| Formula | Space group | System | Functional | Result |
|---|---|---|---|---|
| HfTa2C3 | I4/mmm, #139 | (001) surface, 6.7 Å film | r²SCAN+SOC | work function φ 3.48 eV |
| PbSnSeTe | R3m | (11-20) surface, 4.4 Å film | DFT-PBE | ionisation energy 4.60 eV |
| α-Zr | - | substitutional Na atom, 1 in 36 | DFT-r2SCAN | density of electronic states g(E) within roughly 0.4 eV on either side of the Fermi level 0.976 states/eV per atom |
| YScInN3 | P3m1, #156 | - | DFT-PBEsol | G_VRH 105.5 GPa; E_Hill 265.8 GPa; elastic modulus C11 353.4 GPa; elastic modulus C12 112.2 GPa; elastic modulus C13 97.48 GPa |